Calculated properties

When a (001)-oriented orthorhombic Sr-Ca-Ir compound SrCa₂Ir surface (Cmcm) (18.4 Å slab) is calculated with hybrid DFT (HSE06), the density of states within about 0.2 eV of the Fermi level is 0.407 states/eV per atom.